First-principles data

r2SCAN+rVV10 run on hydroxylated (101) surface of α-cristobalite SiO2 with 4.9 single silanol groups nm⁻², etch step (*O)2(*S)SiF + H2O(g) → (*O)(*S)SiF(OH) + *OH (H2O breaking the Si-O back bond; S in place of one of the site's O neighbours), 1.63 nm² supercell (remark: this method missed its lab check on barriers) finished: activation energy from the adsorbed state = 1.83 eV, transition-state energy relative to the separated reactants = 1.18 eV, reverse activation energy = 0.87 eV
HSE06 on r2SCAN geometries run on Si3Ge in the P-4m2 structure with 12.5% As occupancy of the Ge sublattice (1.5×10²¹ cm⁻³), chemically ordered alloy, periodic neutral impurities, r2SCAN lattice of the undoped host, spin-orbit coupling neglected (remark: not checked against measurements) finished: energy of the conduction valley at 0.33 of the way from Γ to Z relative to the band edge (undoped host) = 0.180 eV, change on doping in the energy of the conduction valley at 0.33 of the way from Γ to Z relative to the band edge = 0.125 eV
HSE run on extra hydrogen atom in an interstitial position near the SiO2/SiC(1-100) boundary (4H polytype), 0.9 Å into the amorphous SiO2 from interface 1, bonded to 1 O at charge +1, bonded to 1 O at charge -1, Fermi level at the VBM of 4H-SiC, against H2 molecules (remark: one site in one model; not checked against measurements) finished: ΔHf (q = +1) = -1.29 eV
ωB97M-V/SMD//B3LYP-D4 run on acetic acid-induced Ta–O scission in TaO(OH)2-OTaO(OH)2 (a cluster mimicking Ta2O5) in aqueous medium, 1 M etchant, 3 more waters treated explicitly, bond from the metal to the incoming group forms first (remark: this method missed its lab check; includes the metal's uptake of water; the metal may hold too few waters; forms with a further bridge, which can be much lower, were left out) finished: Eel(product complex) − Eel(separated reactants) = -122.0 kJ/mol
RPBE//rev-vdW-DF2 run on CH3CH2CHC* → CH2CH2CHC* + H* on Ir(211) (remark: not checked against measurements) finished: reaction energy for separately adsorbed reactants and products = -0.01 eV
rev-vdW-DF2 run on reaction Al(CH3CH(CH2)CH3)F2* → AlF2* + CH3CH(CH2)CH3* on Al/Rh-terminated RhAl(110) finished: transition-state Al–C bond length for the bond being broken = 2.93 Å, transition-state imaginary-mode wavenumber with immobile slab atoms, sign dropped = 62 cm^-1, net QTAIM charge on the adsorbate in the transition state = 0.05 e, ΔE_ZPE‡ for the forward reaction = -0.04 eV
transition-state theory on HSE06-D3(BJ)//r2SCAN+rVV10 run on otherwise H-terminated Ge(110), reaction Si2H6(g) → Si2H5* + H* (dissociative adsorption) at two bonded surface atoms (bare Ge and bare Ge), 1.36 nm² supercell (remark: r2SCAN+rVV10 missed its lab check on barriers) finished: base-10 logarithm of the per-site rate (s⁻¹, per free site) of barrier crossing from the gas at 1 Torr and 300 °C = 0.2, base-10 logarithm of the per-site rate (s⁻¹, per free site) of barrier crossing from the gas at 1 Torr and 400 °C = 0.5, base-10 logarithm of the per-site rate (s⁻¹, per free site) of barrier crossing from the gas at 1 Torr and 500 °C = 0.7, log10 of the surface reaction rate constant in s⁻¹, starting from the adsorbed state, at 300 °C = 5.8, log10 of the surface reaction rate constant in s⁻¹, starting from the adsorbed state, at 400 °C = 6.7, log10 of the surface reaction rate constant in s⁻¹, starting from the adsorbed state, at 500 °C = 7.4
GGA-PBEsol run on Zn+Mo co-substituted AlN in the zinc blende structure (cation site fractions: Zn 12.5%, Mo 4.17%), stress-free, Al40Zn6Mo2N48 SQS supercell, one configuration (remark: the same calculation in HSE06 missed its lab check) finished: computed bandgap (counting any defect levels) = 0.40 eV
B2GP-PLYP-D3(BJ)//ωB97X-D3(BJ) run on gas-phase dissociative ionization e⁻ + V(OiPr)3 → V(OiPr)2 + OiPr⁺ (rearranged) + 2 e⁻ (remark: not checked against measurements) finished: thermodynamic threshold energy at 0 K = 9.14 eV
PBE0-D3(BJ) run on the gas-phase reaction Ru(acac)3 + HF → RuF(acac)2 + Hacac, acac: acetylacetonato (remark: not checked against measurements; the saddle lies below the separated products; the barrier from the reactants' complex may be much higher) finished: ΔH‡ (298 K), one step, relative to separated reactants = 79.2 kJ/mol, Eyring activation entropy of one step at 298 K and 1 bar, with separated reactants as reference = -136 J/(mol K)
PBE0-D4//rev-vdW-DF2 run on solid Sn(C5H10NO2)4 (C5H10NO2 has SMILES CCN(CC)C(=O)[O-]), molecular crystal, space group C2/c, Z = 2 in the primitive cell (remark: the same calculation in rev-vdW-DF2 missed its lab check on differences between like compounds) finished: static sublimation energy without vibrational contributions = 180.6 kJ/mol, sublimation enthalpy at 298 K, estimated as the static lattice energy magnitude minus 2RT = 175.7 kJ/mol, dispersion component (D4) of the static energy of sublimation = 183.3 kJ/mol
r²SCAN run on amorphous In-Ga-Zn oxide (In:Ga:Zn = 4:1:1), O atom (bonded to 3 In and 1 Zn; 2.62 Å from the defect) at an O vacancy (charge 0; the missing O was bonded to 3 In and 1 Zn; nearest metals Zn at 1.9 Å, In at 2.0 Å, In at 2.1 Å, In at 2.3 Å and In at 3.7 Å) (remark: such values missed their lab check; a learned potential made the glass; it may ionize in a larger cell) finished: C_Q(¹⁷O) = 4.90 MHz, η (EFG) = 0.34
DLPNO-CCSD(T)/CBS//B3LYP-D4 plus ωB97M-V/SMD solvation with no outer waters run on aqueous equilibrium [Hf(H2O)8]⁴⁺ + F⁻ ⇌ [HfF(H2O)7]³⁺ + H2O (remark: the same calculation in ωB97M-V/SMD missed its lab check; the method's mean absolute error on like measurements is 9.5 log units) finished: base-10 logarithm of the binding constant K at 25 °C = 30.4
RPBE//rev-vdW-DF2 run on the reaction cyclo[CH(SiCl3)CHCHCHCH]* → (Cp)* + SiCl3* on Si-terminated C49-TiSi2(021) (axes a < c < b) (remark: a much lower path may exist; DFT didn't follow the whole path) finished: ETS relative to the gas-phase reactant = 1.81 eV
B2GP-PLYP-D3(BJ)//ωB97X-D3(BJ) run on gas-phase ion-pair formation e⁻ + CuCp(NH3) → CuCp⁻ + NH3⁺ + e⁻ (remark: not checked against measurements; a structure keeps a stray imaginary mode) finished: thermodynamic threshold energy at 0 K = 10.77 eV
r2SCAN+rVV10 run on amorphous Al2O3 with 7.2×10¹⁴ OH/cm², reaction C2F3O2* + H* → CF3COOH at a full inhibitor layer of CF3COOH (bound by CF3COOH + OH* → C2O2F3* + H2O; 3.6 per nm²), surface cell area 1.11 nm² (remark: this method missed its lab check on layers' densities and losses; one patch of a glass that a learned potential made; the slab has a lower form) finished: ΔE‡ = 0.89 eV, ΔE_rxn to the adsorbed products = 0.78 eV, reaction energy including product desorption = 1.71 eV, desorption energy E_des of the gas-phase product = 0.93 eV
r2SCAN ΔSCF on HSE06 geometries run on o-Hf0.5Zr0.5O2(100) on a-SiO2, Si atom (bonded to 3 O at 1.65 to 1.75 Å and 1 Hf at 2.68 Å; 1.4 Å from the defect's centre; 0.3 Å into the amorphous SiO2 from the interface) at an O vacancy (charge -2; 0.3 Å into the orthorhombic Hf0.5Zr0.5O2 from the interface) in a stack (remark: atoms' shifts narrowly missed their lab check; one small model of the interface; the alloy is an ordered stand-in; the frozen core made Si's shifts 12% too large in test molecules) finished: EB − ⟨EB⟩ for Si 2p (average taken inside the amorphous SiO2 without the defect) = -3.00 eV
transition-state theory on r2SCAN+rVV10 run on amorphous TiO2 with 4.1×10¹⁴ OH/cm², reaction C6H6N* + H2 → aniline + H* at a full inhibitor layer of aniline (bound by aniline + OH* → C6H6N* + H2O; 2.7 per nm²), lateral cell area 1.46 nm², under 10 Pa of gas (remark: this method missed its lab check on layers' densities and losses; one patch of a glass that a learned potential made) finished: log10 of the desorption rate constant of the gaseous product in s⁻¹ at 250 °C = 7.5, log10 of the reaction probability at 250 °C = -13.0
DD-PBE0 run on O vacancy in amorphous In–Zn–O with a cation ratio In:Zn of 1:1 (remark: a learned potential made the glass; not checked against measurements; leaves out sites that trap nothing; some of its traps are shallow in r2SCAN, and may ionise in a larger cell) finished: σ[ε(+2/0)], site-to-site = 0.37 eV, standard deviation among sites of the charge-state transition level (+2/0), after any energetically downhill hop in either charge state = 0.31 eV, standard deviation over sites of the +2/0 transition level, both charges at one site = 0.28 eV
HSE06 ΔSCF on r2SCAN+rVV10 geometries run on hydroxylated monoclinic HfO2(-111) surface (2.3 terminal OH/nm², 2.3 bridging OH/nm²), O atom (in C3H9HfO3; bonded to C and Hf, and to Hf of the surface; one of 2 alike) of the adsorbed product of the step O-H* + Hf(OMe)4 → O-Hf(OMe)3* + MeOH, surface coverage 0.76 nm⁻² (remark: not checked against measurements; the product may have lower forms) finished: binding-energy shift ΔEb of the O 1s photoemission peak, with O attached to C and Hf in gaseous hafnium(IV) methoxide as the reference = 0.07 eV
RPBE//rev-vdW-DF2 run on an adlayer of atomic H on Al/Ni-terminated NiAl(110), 0.94 nm² cell (remark: not checked against measurements) finished: average formation energy per adsorbed species at 14.9 per square nanometre, relative to H2 in the gas phase = -0.02 eV, average formation energy per adsorbed species at 17.0 per square nanometre, relative to H2 in the gas phase = 0.00 eV
r2SCAN ΔSCF on r2SCAN+rVV10 geometries run on Ru(0001) slab with an ordered (2×2) overlayer of O adatoms in threefold hcp positions (¼ monolayer), W atom (bonded to 6 F, and to O of the surface) of intact adsorbed WF6, surface coverage 0.99 nm⁻² (remark: not checked against measurements; partly dissociated, with a bond stretched by over 18%; a bond of the surface opens; less sure for a transition metal in a compound) finished: ΔBE(W 4f7/2) vs. W bonded to 6 F in gas-phase WF6, after adding the work function Φ of the adsorbate-free surface = -5.78 eV, W 4f7/2 binding-energy shift excluding final-state relaxation, with the pre-adsorption surface work function added (reference: W bonded to 6 F in gas-phase WF6) = -2.44 eV, core-hole relaxation component of the tungsten 4f7/2 binding energy shift relative to W bonded to 6 F in an isolated WF6 molecule, vacuum-aligned by adding the work function of the adsorbate-free slab = -3.34 eV
r²SCAN run on wurtzite Al0.67Sc0.33N with Y on 16.7% of the cation sites, (0001) film at 0% biaxial strain, one quasi-random Al24Sc16Y8N48 cell, single domain (remark: not checked against measurements) finished: piezoelectric tensor component e33 = 2.82 C/m², piezoelectric tensor component e31 = -0.79 C/m², piezoelectric tensor component e15 = -0.23 C/m², effective thin-film piezoelectric coefficient e31,f = -2.90 C/m²
r²SCAN run on indium(III) phosphide, complex of an O-on-P substitution and a N-on-P substitution, charge 0, Cs symmetry, local vibrational mode: the highest of 6 finished: mode frequency (harmonic) = 448 cm^-1, harmonic vibrational frequency (64-site supercell, single k-point) = 451 cm^-1, harmonic frequency ω with nitrogen-15 substituted for the defect's nitrogen-14 atom = 434 cm^-1
PBE0-D3(BJ) run on gaseous MgCl(hmds), hmds: bis(trimethylsilyl)amido finished: Mg-Cl bond distance, center to ligand = 2.186 Å, Mg-N bond distance, center to ligand = 1.913 Å, intrinsic atomic orbital (IAO) charge of the central Mg atom = 1.62 e, QTAIM charge on the central Mg = 1.70 e
PBEsol ΔSCF on r2SCAN geometries run on monoclinic HfO2(010) between Pt(111) electrodes, Hf atom (bonded to 5 O at 1.96 to 2.69 Å and 1 Pt at 2.62 Å; 2.5 Å into the monoclinic HfO2(010) from the electrode's outer plane) in a stack (remark: atoms' shifts narrowly missed their lab check; one small model of the interface; the shift's zero is unsure by a few tenths of an eV; the frozen core made Hf's shifts 21% too large in test molecules) finished: Hf 4f peak shift towards higher binding energy from the average position in monoclinic HfO2(010) at 3 to 5.5 Å from the metal surface = -0.64 eV, Hf 4f binding energy shift due to initial-state effects, relative to the line averaged over the region of monoclinic HfO2(010) lying 3 to 5.5 Å from the metal = -0.18 eV, Hf 4f binding-energy shift due to final-state screening, relative to the mean line in the monoclinic HfO2(010) at distances of 3 to 5.5 Å from the metal = -0.46 eV
HSE06 on r2SCAN geometries run on InGaZnO4 (amorphous, low density, 5.53 g/cm³), Zn atom (neighbours O at 1.87, 1.94, 1.95 and 2.06 Å; nearest metal Ga at 2.87 Å; 3.35 Å from the defect) at interstitial H (charge 0; as H on metal; nearest metals Zn at 1.8 Å, Zn at 1.8 Å, Zn at 2.5 Å, Zn at 2.6 Å and Ga at 2.8 Å) (remark: a learned potential made the glass; the structure isn't a minimum in HSE06; this form is never the stable one in HSE06) finished: s-orbital spin population in the atom's PAW sphere = -0.001 electrons, p-orbital spin population in the atom's PAW sphere = 0.000 electrons, d-projected spin population within the atomic PAW sphere = 0.004 electrons
r2SCAN+rVV10 run on monoclinic (P21/c) ZrO2 with Ti on 6.25% of the cation sites, clamped to the polar phase's (111) plane at +1% biaxial strain, in its own lowest orientation, one quasi-random Zr30Ti2O64 cell (remark: not checked against measurements) finished: shortest lattice parameter of the pseudocubic cell = 4.935 Å, intermediate pseudocubic lattice constant = 5.093 Å, longest pseudocubic lattice constant = 5.299 Å
LDA run on Zn-doped tetragonal (P42/nmc) ZrO2 with Zn on 3.12% of cation sites and compensating vacancies on 1.56% of O sites, film constrained in plane to the (111) net of the polar phase, biaxially strained by -2%, own lowest-energy orientation, alloy modeled by one Zr31ZnO63 SQS (remark: not checked against measurements) finished: shortest lattice parameter of the pseudocubic cell = 5.014 Å, intermediate pseudocubic lattice constant = 5.015 Å, longest pseudocubic lattice constant = 5.100 Å
r²SCAN run on amorphous In-Ga-Zn oxide (In:Ga:Zn = 2:1:1), O atom (bonded to 2 Ga; to 1 In and 2 Ga without the defect; 2.58 Å from the defect) at an O vacancy holding one H (charge -1; as H on metal; the missing O was bonded to 1 In, 1 Ga and 1 Zn; nearest metals In at 2.2 Å, In at 2.6 Å, Ga at 3.3 Å, Zn at 3.6 Å and Ga at 3.8 Å) (remark: such values missed their lab check; a learned potential made the glass; it may ionize in a larger cell; metals trap two of the electrons, and in HSE06 such forms are almost never as stable as charge +1; includes a lasting rearrangement of the glass) finished: C_Q(¹⁷O) = 4.28 MHz, η (EFG) = 0.85
ωB97M-V/SMD//B3LYP-D4 run on Sn(OH)3–OGa(OH)2(H2O) in aqueous solution, starting species, no attack yet on the dash-marked bond finished: Sn-O WBO (bond to leaving group) = 0.76, IAO atomic charge at the Sn centre = 2.03 e, IAO atomic charge on the departing O atom = -1.02 e, HOMO energy = -10.922 eV, E_LUMO (possibly a diffuse state) = -0.224 eV
r2SCAN on HSE06 geometries run on bixbyite indium sesquioxide (Ia-3), complex of the F interstitial and a N-on-O substitution, charge -1, spin 1/2, about C1 symmetry, nucleus: In with 1 N at 2.13 Å and 5 O at 2.18 to 2.23 Å, 2.13 Å from the atom with the most spin (remark: a lower, rearranged state exists) finished: indium-115 quadrupole coupling constant eQV_zz/h = -198 MHz, atomic spin population (Voronoi partitioning) = -0.008 electrons